We ran hybrid DFT (HSE06) on the (001) surface plane of Hf4NbN4 (I4/m) (6.8 Å thick) (remark: doubtful: it includes the strain energy of another functional's geometry) and found that its surface energy γ is 1.7 J/m^2.
When orthorhombic ruthenium diboride is calculated with EV93, the density of states within about 0.4 eV of the Fermi energy is 0.250 states/eV per atom.
We ran DFT (PBEsol) on Ti substituting for Sn in Sc3SnO (C2/m) (1 in 6) and found that its density of states within about 0.4 eV of the Fermi energy is 0.788 states/eV per atom.
We ran DFT (LDA) on a (110) film of HfIrSn (about 9 Å thick) and found that its electron work function is 4.4 eV.